Calculated properties

1. IrMgO8SbSnZn in P2, (210) surface: r2SCAN (remark: may be polar) surface energy 1.2 J/m2
2. N5TaTi4 in I4/m, (310) surface: r2SCAN surface energy 1.5 J/m2
3. As5H2La6O2 in R-3m, (0001) surface: r2SCAN+D4 surface energy 0.1 J/m2
4. NaTaO3 in R-3c, (01-12) surface: r2SCAN surface energy 1.1 J/m2
5. ZrGeSi in Fdd2, (113) surface: r2SCAN surface energy 1.5 J/m2
6. Cu17P9Zn in I-4m2, (411) surface: r2SCAN surface energy 0.9 J/m2
7. La4RhSn4 in C2/m, (001) surface: r2SCAN surface energy 0.8 J/m2
8. W5Pt2 in I4/mmm, (001) surface: r2SCAN surface energy 2.4 J/m2
9. MnFe2B in Pnma, (111) surface: r2SCAN surface energy 2.6 J/m2
10. NaRb2 in P6_3/mmc, (20-21) surface: r2SCAN+rVV10 surface energy 0.1 J/m2
11. CsScSe2 in P6_3/mmc, (0001) surface: r2SCAN+rVV10 (remark: may be polar) surface energy 1.3 J/m2
12. Ba7Hf4NNb2O18 in I4/mmm, (001) surface: r2SCAN surface energy 0.6 J/m2
13. Al3ErPt2 in P6/mmm, (10-10) surface, alt. termination: r2SCAN surface energy 1.7 J/m2
14. BCNb2 in Cmcm, (101) surface: r2SCAN+rVV10 surface energy 2.6 J/m2
15. F2HO6RbTe2 in P1, (010) surface: r2SCAN+rVV10 surface energy 0.3 J/m2
16. Ni2Al2Si in P-3m1, (01-12) surface, no spin: r2SCAN surface energy 1.6 J/m2